First-principles data

| formula | space group | system | theory | remark | result |
|---|---|---|---|---|---|
| amorphous SiO2 on an amorphous InGaZnO4 substrate | - | Zn atom (bonded to 5 O at 1.98 to 2.30 Å; 2.7 Å from the defect's centre; 0.2 Å into the amorphous InGaZnO4 from the interface) at an O vacancy with added F (charge +1; 2.1 Å into the amorphous SiO2 from the interface) in a stack | HSE06 ΔSCF | atoms' shifts narrowly missed their lab check; one small model of the interface; includes a wider rearrangement of the stack; atoms move off their sites | zinc 2p binding energy minus its average over the interior of the amorphous InGaZnO4 lacking the defect 0.59 eV |
| Al(N(CH3)2)Cp adsorbed on Al-terminated θ-CuAl2(001) | - | - | rev-vdW-DF2 | - | sum of net atomic Bader charges over the adsorbate 0.03 e; adsorption-induced work function shift Δφ for a surface area of 1.46 nm² per adsorbate -0.23 eV; harmonic ν_max of the adsorbate 3133 cm⁻¹ |
| dissociation of adsorbed ScCl3 into adsorbed ScCl2 and Cl on Al/Sc-terminated Al3Sc(111) with 16.4 preadsorbed Al atoms per nm² | - | 1.16 nm² cell | rev-vdW-DF2 | this method missed its lab check on clean surfaces' barriers; the barrier may be too high, as the path starts above the reactants' lowest state; the surface itself rearranges; the layer rearranges into a lower form than its reference | ETS relative to the gas-phase reactant -1.73 eV; ΔEa,app (covered − clean), with gas-phase reference states 0.55 eV |
| a-SiO2 slab with 4.1 surface OH per nm² | - | reaction C5H9O2* + H* → tBuCOOH at a full inhibitor layer of pivalic acid (bound by tBuCOOH + OH* → C5H9O2* + H2O; 2.8 per nm²), 1.45 nm² cell | transition-state theory on rev-vdW-DF2//r2SCAN+rVV10 | r2SCAN+rVV10 missed its lab check on layers' densities and losses; an approximate top, which may be no true saddle; an unconfirmed saddle; one patch of a glass that a learned potential made; the saddle covers only part of the step; the slab has a lower form; with estimated vibrations | Arrhenius activation energy of the forward reaction at 250 °C 1.02 eV; log10 of the forward rate constant in s⁻¹ at 250 °C 3.4; decadic logarithm of the reverse reaction rate constant, k in s⁻¹, at 250 °C 11.5 |
| amorphous In-Ga-Zn-O (In:Ga:Zn = 2:1:3) | - | O atom (bonded to 1 In, 1 Ga and 2 Zn at 1.85 to 2.38 Å), defect-free, quenched sample 2 | DFT-r2SCAN | such values missed their lab check; a learned potential made the glass; the sign means little, as η is near 1 | ¹⁷O QCC (C_Q) 3.34 MHz; asymmetry parameter of the nuclear quadrupole interaction 0.98 |
| a Si dangling bond (backed by three N) near the interface of SiO2 on Si3N4 | - | 6.8 Å into the amorphous Si3N4 from interface 1 | DFT-HSE06 | one site in one model | net spin moment, q = 0 1 Bohr magnetons; shortest bond length of the Si atom, to N, charge state 0 1.729 Å; IAO charge of the Si atom, charge state 0 1.07 e; highest Hirshfeld atomic spin density, on Si, q = 0 0.54 Bohr magnetons |
| HfO2 in the tetragonal P42/nmc phase with 3.12% aluminum and 3.12% niobium substitution on the cation sublattice | - | stress-free, one quasi-random Hf30AlNbO64 cell | HSE06 on r2SCAN+rVV10 geometries | not checked against measurements | highest occupied electronic level measured from that of the polar Pca2_1 structure, with energies lined up at the anions -0.18 eV; conduction-band offset relative to the polar Pca21 phase (anion-aligned) 0.19 eV |
| the aqueous cleavage of the Si-H bond of Si(SiH3)(CH3)(OH)-H (a cluster model of silicon with carbon) by HF | - | 3 further explicit waters, etchant at 1 mol/L, associative path | ωB97M-V/SMD//B3LYP-D4 | this method missed its lab check; in ωB97M-V/SMD it lies below a neighboring minimum, so is no barrier from that side | G(TS1) − ΣG(isolated reactants) at 25 °C (Si–F bond formation and 2 H transfers) 67.5 kJ mol⁻¹ |
| amorphous In-Ga oxide (In:Ga = 1:2) | - | O atom (bonded to 2 In and 2 Ga; 2.99 Å from the defect) at interstitial H (charge -1; as a hydroxyl; nearest metals In at 2.6 Å, In at 2.7 Å, Ga at 2.9 Å, Ga at 3.0 Å and Ga at 3.2 Å) | LAK on r2SCAN geometries | such values missed their lab check; a learned potential made the glass; metals trap two of the electrons, and in HSE06 such forms are almost never as stable as charge +1; includes a lasting rearrangement of the glass | ¹⁷O QCC (C_Q) -1.01 MHz |
| monoclinic hafnia | - | Ti_Hf–H_i pair, charge +1, C1 symmetry, atom: the defect's H, with 1 O, 1 Ti and 1 Hf as neighbours | DFT-r2SCAN | - | on-site force constant along the stiffest axis (all other atoms fixed) 44.9 eV/Å²; on-site IFC (intermediate axis, other atoms fixed) 3.33 eV/Å²; smallest eigenvalue of the on-site force-constant matrix with all other atoms held fixed 1.19 eV/Å²; harmonic zero-point energy difference (H minus D) 88 meV |
| stack of nitrided SiO2 on 4H-SiC(11-20) | - | interface 2 | HISS | one small model of the interface; the same calculation in HSE06 missed its lab check | valence band offset (VBM of 4H-SiC less that of amorphous SiO2) 2.97 eV; conduction band offset (CBM of amorphous SiO2 less that of 4H-SiC) 1.90 eV |
| amorphous In-Ga-O with In:Ga = 1:1 | - | In atom (bonded to 5 O and 1 H; to 5 O without the defect; 1.98 Å from the defect) at interstitial H (charge -1; as H on metal; nearest metals In at 1.7 Å, In at 2.0 Å, Ga at 3.2 Å, Ga at 3.5 Å and In at 3.5 Å) | HSE06 on r2SCAN geometries | such values missed their lab check, which had only other elements; a learned potential made the glass; usually not the lowest form at this charge; includes a lasting rearrangement of the glass | indium-115 quadrupolar coupling C_Q -207 MHz |
| amorphous In-Ga-Zn oxide (In:Ga:Zn = 2:3:1) | - | O atom (bonded to 2 In and 1 Ga; 3.60 Å from the defect) at an O vacancy (charge 0; the missing O was bonded to 1 In and 2 Ga; nearest metals Ga at 1.5 Å, Ga at 1.5 Å, In at 2.3 Å, Ga at 2.7 Å and Ga at 3.5 Å) | LAK on r2SCAN geometries | such values missed their lab check; a learned potential made the glass | ¹⁷O QCC (C_Q) 4.89 MHz |
| B substitution for Si at the (114)[1-10] symmetric tilt GB in C11b-type MoSi2 | - | substituting for Si 0.7 Å from the boundary plane, one solute atom per 0.81 nm² | DFT-r2SCAN | not checked against measurements | bulk-to-segregation-site energy difference for the solute, substitutional in bulk MoSi2 as reference (negative = exothermic segregation) -0.96 eV |
| β-Si3N4(0001) with 6.0 NH2 and 6.0 NH per nm² | - | F atom (in F5H5HfN3W; bonded to W and Hf) of the adsorbed product of the step Hf-N-H* + WF6 → Hf-N-WF5* + HF (earlier: HfCl4 binds at N-H and loses Cl as HCl, then NH3 replaces the grafted group's Cl with NH2, releasing HCl (three times)), coverage 0.67 per nm² | r2SCAN on r2SCAN+rVV10 geometries | the product may have lower forms | Bader atomic charge q(F) in the electronic ground state -0.73 e; net Bader charge of the core-ionized fluorine atom, core-hole charge included -0.01 e; adsorbate Bader electron gain in the core-hole state (overstates charge transfer) 0.20 |
| amorphous In-Ga-Zn oxide (In:Ga:Zn = 1:1:2) | - | O atom (bonded to 4 Zn; 3.06 Å from the defect) at interstitial H (charge -1; as H on metal; nearest metals Ga at 1.6 Å, Zn at 2.1 Å, Zn at 3.0 Å, In at 3.2 Å and Zn at 3.3 Å) | DFT-r2SCAN | such values missed their lab check; a learned potential made the glass; usually not the lowest form at this charge; includes a lasting rearrangement of the glass; the sign means little, as η is near 1 | ¹⁷O QCC (C_Q) 1.14 MHz; asymmetry parameter of the nuclear quadrupole interaction 0.92 |
| a-Ta2O5 slab with 4.7 surface OH per nm² | - | HfCl4 adsorbed on a full inhibitor layer of ethanol (bound by EtOH + OH* → C2H5O* + H2O; 4.7 per nm²), 1.27 nm² cell | ωB97M-V//r2SCAN+rVV10 | not checked against measurements; one patch of a glass that a learned potential made; the slab has a lower form | adsorption energy of the intact molecule, negative when bound -0.49 eV |
| amorphous In-Ga-Zn-O (In:Ga:Zn = 1:2:1) | - | Ga atom (neighbours O at 1.79, 1.87, 1.89 and 2.01 Å; nearest metal Zn at 2.77 Å; 2.5 Å from the defect) at an O vacancy (charge +2; the missing O was bonded to 3 Ga; nearest metals Ga at 2.5 Å, Ga at 2.7 Å, Ga at 3.3 Å, Zn at 3.3 Å and Zn at 3.4 Å) | DFT-r2SCAN | not checked against measurements; a learned potential made the glass; includes a lasting rearrangement of the glass; without the cell's charged background, about 0.2 eV higher per unit of positive charge; with the core hole its sign may differ | initial-state contribution to the Ga 1s binding energy shift from the average over Ga atoms in the defect-free film 1.01 eV; defect-induced initial-state shift in the Ga 1s binding energy of the same atom 0.70 eV |
| gaseous Zr(NH2) | - | name: amidozirconium | ωB97M-V//ωB97X-D3(BJ) | - | Zr-centred 4d character of the orbital holding the additional electron in the structurally relaxed anion 96 %; r_rms of the extra electron's orbital in the relaxed anion 1.5 Å |
| a-InGaZnO4 at a low density of 4.75 g/cm³ | - | In atom (neighbours O at 2.03, 2.08, 2.10, 2.27 and 2.34 Å; nearest metal Zn at 2.93 Å; 2.61 Å from the defect) at interstitial H (charge +1; as a hydroxyl; nearest metals In at 2.6 Å, In at 2.6 Å, In at 3.0 Å, Ga at 3.0 Å and Zn at 3.3 Å) | HSE06 on r2SCAN geometries | such values missed their lab check, which had only other elements; a learned potential made the glass | indium-115 quadrupolar coupling C_Q -386 MHz; asymmetry parameter of the nuclear quadrupole interaction 0.78 |
| rutile TiO2 | - | (101) film strained 50% of the way to the lattice of WO2, space group P1 | DFT-PBEsol | not checked against measurements | theoretical energy band gap 1.99 eV |
| Ga–Tc pair (neutral atoms, isolated) | - | lowest electronic state found, relative to the separate atoms | scalar-relativistic PBE0 | not checked against measurements | interatomic potential energy U(r) at r = 1.3 Å 37.64 eV; interatomic potential energy U(r) at r = 1.4 Å 23.77 eV; interatomic potential energy U(r) at r = 1.5 Å 14.77 eV; interatomic potential energy U(r) at r = 1.6 Å 8.591 eV; interatomic potential energy U(r) at r = 1.8 Å 1.859 eV; interatomic potential energy U(r) at r = 2 Å -0.864 eV |
| the reaction Rh(C2H5)F3* → Rh(C2H5)F2* + F* on Al/Rh-terminated RhAl(110) | - | - | rev-vdW-DF2 | this method missed its lab check | forward barrier Ea,fwd, referenced to the adsorbed reactant 0.32 eV |
| gas-phase dissociation SiHMeCl2 → SiMeCl2 + H | - | - | ωB97M-V//ωB97X-D3(BJ) | not checked against measurements | bond strength (BDE, 0 K) 3.96 eV |
| the gas-phase dissociation SiCl3(StBu) → SiCl3 + StBu | - | - | B2GP-PLYP-D3(BJ)//ωB97X-D3(BJ) | not checked against measurements | bond strength (BDE, 0 K) 3.72 eV |
| diamond-cubic germanium | Fd-3m | Cu_Ge, net spin 1 μB at charge -2 and 0 μB at charge -3 | DFT-r2SCAN | one charge would lose its carrier to a band; the carrier changes its orbital on the way; from an extrapolated curve; such barriers missed their lab check, and real ones can be far lower | Eb,n (classical, CC diagram, q = -2 before capture) 0.04 eV; classical hole capture barrier at charge -3 from the configuration coordinate diagram 1.69 eV |
| atomic F adsorbed on fluorinated rutile SnO2(110), with 4.7 terminal F and 4.7 bridging F per nm² | - | coverage 0.78 per nm² | r2SCAN+rVV10 | - | adsorbate charge state from Bader charge analysis (net charge, electron gain negative) -0.47 e; E_vac(after adsorption) − E_vac(before adsorption) 0.05 eV; modulus of the adsorbate's Hirshfeld-projected spin magnetic moment 0.38 Bohr magnetons |
| the gas-phase dissociative ionization e⁻ + TiCl3(OSiMe3) → TiCl2(OSiMe3)⁺ (rearranged) + Cl + 2 e⁻ | - | - | B2GP-PLYP-D3(BJ)//ωB97X-D3(BJ) | not checked against measurements | thermochemical onset at 0 K 11.53 eV |
| reaction Al(EtCp)Cl2* → AlCl2* + (EtCp)* on Al/Co-terminated CoAl(110) | - | - | r2SCAN+rVV10//rev-vdW-DF2 | this method puts whole depositions too far uphill; the slab's lower magnetic state isn't used | ΔEr (each adsorbed species calculated separately) 0.46 eV |
| wurtzite Al0.75Sc0.25N with La on 4.17% of the cation sites | - | stress-free, one quasi-random Al34Sc12La2N48 cell, lowest unconstrained path found for polarization reversal in 48 formula units | DFT-r2SCAN | not checked against measurements | transition-state energy for polarization switching, relative to the initial polar state 66.2 meV per formula unit |
| cubic yttria | - | Zn_i, in the growth that favours it most, with chemical potentials relative to the elements of 0 eV for Zn | r2SCAN with HSE06 band edges | a lower state may be missing; the guest may have taken a host atom's site; not checked against measurements | defect formation energy ΔHD,q (q = -2, EF = EV) 14.47 eV |
| adsorbed B atom on CoSi(100) with mixed Co–Si termination | - | - | rev-vdW-DF2 | - | nearest surface Si distance from adsorbate B 1.91 Å; nearest surface Co distance from adsorbate B 1.98 Å |